AlCl/Ni2Al3(10-11) (Al-terminated)
functional: rev-vdW-DF2
change in zero-point energy upon adsorption: 0.04 eV
net Bader charge of the adsorbate: -0.21 e
work function shift on adsorption at 1 adsorbate per 1.21 nm²: 0.89 eV
highest-frequency harmonic mode of the adsorbate: 502 cm^-1

cyclo[CH2CH2CH2CH2CH2] adsorbed on Si-terminated HfSi(210) (axes b < c < a)
functional: rev-vdW-DF2
change in zero-point energy upon adsorption: 0.01 eV
net Bader charge of the adsorbate: -0.05 e
work function shift on adsorption at 1 adsorbate per 1.07 nm²: -0.53 eV
highest-frequency harmonic mode of the adsorbate: 3001 cm^-1

C2H2 on Co/Si-terminated CoSi2(110)
functional: rev-vdW-DF2
change in zero-point energy upon adsorption: 0.12 eV
net Bader charge of the adsorbate: -1.50 e
work function shift on adsorption at 1 adsorbate per 1.21 nm²: -0.23 eV
highest-frequency harmonic mode of the adsorbate: 2993 cm^-1

TiCl3 on Si/Ti-terminated Ti5Si3(0001)
functional: rev-vdW-DF2
remark: the program warned about an electronic state
change in zero-point energy upon adsorption: 0.02 eV
net Bader charge of the adsorbate: -0.58 e
work function shift on adsorption at 1 adsorbate per 1.44 nm²: 0.24 eV
highest-frequency harmonic mode of the adsorbate: 283 cm^-1

Ti(CH3CH(CH3)O)4 adsorbed on Si/Ti-terminated C54-TiSi2(131) (axes a < b < c)
functional: rev-vdW-DF2
change in zero-point energy upon adsorption: 0.03 eV
net Bader charge of the adsorbate: -0.38 e
work function shift on adsorption at 1 adsorbate per 1.84 nm²: -0.63 eV
highest-frequency harmonic mode of the adsorbate: 3042 cm^-1

AlCl2I adsorbed on Al-terminated NiAl(100)
functional: rev-vdW-DF2
remark: some starts fell apart, so it may be short-lived
change in zero-point energy upon adsorption: 0.01 eV
net Bader charge of the adsorbate: -1.32 e
work function shift on adsorption at 1 adsorbate per 1.0 nm²: 0.60 eV
highest-frequency harmonic mode of the adsorbate: 516 cm^-1

Ir(C2H4)2Cp adsorbed on Si-terminated IrSi(011) (axes b < a < c)
functional: rev-vdW-DF2
change in zero-point energy upon adsorption: 0.01 eV
net Bader charge of the adsorbate: -0.82 e
work function shift on adsorption at 1 adsorbate per 1.57 nm²: -0.72 eV

AlCpCl2 adsorbed on Al/Cu-terminated θ-CuAl2(101)
functional: rev-vdW-DF2
change in zero-point energy upon adsorption: -0.03 eV
net Bader charge of the adsorbate: -0.37 e
work function shift on adsorption at 1 adsorbate per 1.41 nm²: -0.17 eV
highest-frequency harmonic mode of the adsorbate: 3134 cm^-1

BH3 adsorbate on Rh(100)
functional: rev-vdW-DF2
change in zero-point energy upon adsorption: -0.07 eV
net Bader charge of the adsorbate: -0.07 e
work function shift on adsorption at 1 adsorbate per 1.16 nm²: -0.10 eV
highest-frequency harmonic mode of the adsorbate: 1616 cm^-1